When C18H16N2S4 (space group P21/c) is calculated with r2SCAN+rVV10, the electrons per atom (filled shells, S 3p) is 3.9 and the band centre from the valence band top (filled shells, S 3p) is -3.37 eV.

When SrRhIrP2 (space group No. 119) is calculated with DFT-r2SCAN, the electrons per atom (filled shells, Rh 4d) is 8.1, the band centre from the Fermi level (filled shells, Rh 4d) is -3.96 eV, the electrons per atom (filled shells, Ir 5d) is 7.8, the band centre from the Fermi level (filled shells, Ir 5d) is -4.24 eV, the electrons per atom (filled shells, P 3p) is 3.8 and the band centre from the Fermi level (filled shells, P 3p) is -4.97 eV.

When Ba3CaP2Cl2 (space group No. 8) is calculated with r2SCAN+rVV10, the electrons per atom (filled shells, Ba 5p) is 6.0, the band centre from the valence band top (filled shells, Ba 5p) is -12.70 eV, the electrons per atom (filled shells, P 3p) is 5.0, the band centre from the valence band top (filled shells, P 3p) is -0.42 eV, the electrons per atom (filled shells, Cl 3p) is 5.8 and the band centre from the valence band top (filled shells, Cl 3p) is -4.56 eV.

When Y6As3TeSe2 (space group No. 12) is calculated with r2SCAN+rVV10, the electrons per atom (filled shells, Y 4d) is 2.1, the electrons per atom (filled shells, As 4s) is 1.5, the band centre from the Fermi level (filled shells, As 4s) is -11.49 eV, the electrons per atom (filled shells, As 4p) is 3.9, the band centre from the Fermi level (filled shells, As 4p) is -3.38 eV and the electrons per atom (filled shells, Te 5s) is 1.6.

When CaSc4Ir5 (space group No. 123) is calculated with DFT-r2SCAN, the electrons per atom (filled shells, Sc 3d) is 1.9, the band centre from the Fermi level (filled shells, Sc 3d) is -2.74 eV, the electrons per atom (filled shells, Ir 5d) is 8.2 and the band centre from the Fermi level (filled shells, Ir 5d) is -2.64 eV.

When Lu3BiO3 (space group No. 12) is calculated with DFT-r2SCAN, the electrons per atom (filled shells, Lu 5d) is 1.4, the band centre from the valence band top (filled shells, Lu 5d) is -5.66 eV, the electrons per atom (filled shells, Lu 4f) is 14, the band centre from the valence band top (filled shells, Lu 4f) is -6.08 eV, the electrons per atom (filled shells, Bi 6s) is 1.6 and the band centre from the valence band top (filled shells, Bi 6s) is -11.64 eV.

When C5H3Br2N (space group No. 62) is calculated with r2SCAN+rVV10, the electrons per atom (filled shells, C 2p) is 2.7, the band centre from the valence band top (filled shells, C 2p) is -4.99 eV, the electrons per atom (filled shells, H 1s) is 0.7, the band centre from the valence band top (filled shells, H 1s) is -5.96 eV, the electrons per atom (filled shells, N 2p) is 3.5 and the band centre from the valence band top (filled shells, N 2p) is -3.66 eV.

When C10H4Cl5NO2S (space group No. 2) is calculated with r2SCAN+rVV10, the electrons per atom (filled shells, C 2p) is 2.6, the band centre from the valence band top (filled shells, C 2p) is -4.90 eV, the electrons per atom (filled shells, H 1s) is 0.7, the band centre from the valence band top (filled shells, H 1s) is -5.70 eV, the electrons per atom (filled shells, O 2p) is 4.4 and the band centre from the valence band top (filled shells, O 2p) is -3.43 eV.

When AcMo(BO3)2 (space group No. 148) is calculated with r2SCAN+U, the electrons per atom (filled shells, B 2p) is 1.0, the band centre from the valence band top (filled shells, B 2p) is -5.75 eV, the electrons per atom (filled shells, O 2p) is 4.9 and the band centre from the valence band top (filled shells, O 2p) is -4.10 eV.

We ran DFT-r2SCAN on Pd3Bi (space group No. 59) and found that its electrons per atom (filled shells, Pd 4d) is 9.4, its band centre from the Fermi level (filled shells, Pd 4d) is -2.63 eV, its electrons per atom (filled shells, Bi 6s) is 1.7, its band centre from the Fermi level (filled shells, Bi 6s) is -11.22 eV, its electrons per atom (filled shells, Bi 6p) is 3.0 and its band centre from the Fermi level (filled shells, Bi 6p) is -4.23 eV.

When C8H14Cl5InN6O3 (space group No. 2) is calculated with r2SCAN+rVV10, the electrons per atom (filled shells, Cl 3p) is 5.5 and the band centre from the valence band top (filled shells, Cl 3p) is -1.38 eV.

When dinickel phosphide (Ni2P) (space group No. 225) is calculated with DFT-r2SCAN, the electrons per atom (filled shells, Ni 3d) is 8.8, the band centre from the Fermi level (filled shells, Ni 3d) is -2.55 eV, the electrons per atom (filled shells, P 3p) is 3.9 and the band centre from the Fermi level (filled shells, P 3p) is -5.74 eV.

We ran DFT-r2SCAN on Hf2ZrC3 (space group No. 164) and found that its electrons per atom (filled shells, Hf 5d) is 2.8, its electrons per atom (filled shells, Zr 4d) is 2.7, its electrons per atom (filled shells, C 2p) is 3.3 and its band centre from the Fermi level (filled shells, C 2p) is -2.75 eV.

When C6H10N8O8Zn3 (space group No. 14) is calculated with r2SCAN+rVV10, the electrons per atom (filled shells, Zn 3d) is 9.9, the band centre from the valence band top (filled shells, Zn 3d) is -3.88 eV, the electrons per atom (filled shells, C 2p) is 2.4, the band centre from the valence band top (filled shells, C 2p) is -5.40 eV, the electrons per atom (filled shells, O 2p) is 5.0 and the band centre from the valence band top (filled shells, O 2p) is -3.28 eV.

We ran DFT-r2SCAN on La2AgAuGe2 (space group No. 156) and found that its electrons per atom (filled shells, La 5d) is 2.0, its band centre from the Fermi level (filled shells, La 5d) is -2.91 eV, its electrons per atom (filled shells, La 4f) is 0.2, its band centre from the Fermi level (filled shells, La 4f) is -2.09 eV, its electrons per atom (filled shells, Ag 4d) is 9.7 and its band centre from the Fermi level (filled shells, Ag 4d) is -5.62 eV.

We ran r2SCAN+rVV10 on dicesium selenide (Cs2Se) (space group No. 43) and found that its electrons per atom (filled shells, Cs 5p) is 6.0, its band centre from the valence band top (filled shells, Cs 5p) is -8.57 eV, its electrons per atom (filled shells, Se 4p) is 5.4 and its band centre from the valence band top (filled shells, Se 4p) is -0.27 eV.